Simulation summary

## AgScSnS4 in Imma, no. 74
r²SCAN results
constant-volume specific heat (Cv, 298 K): 0.400 kJ/(kg K)

## MgP2 in P43212, no. 96
r²SCAN results
constant-volume specific heat (Cv, 298 K): 0.737 kJ/(kg K)

## LiUNbO6 in P21/c, no. 14
r²SCAN results
constant-volume specific heat (Cv, 298 K): 0.398 kJ/(kg K)

## KCaUCl6 in P-31c, no. 163
r2SCAN+U results
constant-volume specific heat (Cv, 298 K): 0.405 kJ/(kg K)

## Cs3Pb2(CO3)3I in C2/m, no. 12
r²SCAN results
constant-volume specific heat (Cv, 298 K): 0.288 kJ/(kg K)

## BaLa2(Te3O8)(TeO3)2 in C2/c, no. 15
r²SCAN results
constant-volume specific heat (Cv, 298 K): 0.345 kJ/(kg K)

## RbGeIO6 in P312, no. 149
r²SCAN results
constant-volume specific heat (Cv, 298 K): 0.427 kJ/(kg K)

## SrCa2WN4 in Pmn21, no. 31
r²SCAN results
constant-volume specific heat (Cv, 298 K): 0.380 kJ/(kg K)

## SrZnV2O7 in P21/c, no. 14
r²SCAN results
constant-volume specific heat (Cv, 298 K): 0.559 kJ/(kg K)

## Cu2HgSiSeS3 in Cm
r²SCAN results
constant-volume specific heat (Cv, 298 K): 0.339 kJ/(kg K)

## W2OF8 in P1, no. 1
r2SCAN+U+rVV10 results
constant-volume specific heat (Cv, 298 K): 0.408 kJ/(kg K)

## laurionite (Pb(OH)Cl)
r²SCAN results
constant-volume specific heat (Cv, 298 K): 0.301 kJ/(kg K)